DFT results

r2SCAN predicts that TlCl (Pm-3m) has a hole conductivity effective mass (directional harmonic mean) of 0.445 m0. In the lab, it shows a hole mass of 0.98 m_e (CsCl structure, along perpendicular, polaron mass, X point). PBEsol predicts that TeMoO6 (P4/mbm) (at 20 GPa) (remark: doubtful) has a hole conductivity effective mass (directional harmonic mean) of 1.887 m0.